Calculated properties

Formula  Case  Theory  Remark  Reaction energy for infinitely separated reactants and products [eV]
O_3≡Si• defect near the SiO2/Si(001) interface (model 4)  3.3 Å into the amorphous SiO2 from interface 1, total charge 0, reaction: Si• + HF → Si-F + H  r2SCAN+rVV10  one path at one site in one model; not checked against measurements  -1.11